In2MoS2 (P63/mmc)
functional: vdW-DF-cx
ΔEf: -0.52 eV atom⁻¹